Crystal	Case	Theory	Remark	Smallest bond length d(O–In) [angstrom]	Longest O–In bond [angstrom]	O(surface)-Sn(adsorbate) bond distance [angstrom]
hydroxylated cubic bixbyite In2O3(111) (3.4 bridging OH/nm²)	surface O atom (bonded to 3 In, and to Sn of the adsorbate; 0.6 Å below the adsorbate-free surface's top heavy atom) beside the adsorbed product of the step O-Sn(NMe2)3* + H2O → O-Sn(NMe2)2(OH)* + HNMe2 (earlier: Sn(NMe2)4 binds at O-H and loses NMe2 as HNMe2), coverage = 0.56/nm2	r²SCAN+rVV10	the product may have lower forms	2.12	2.33	2.18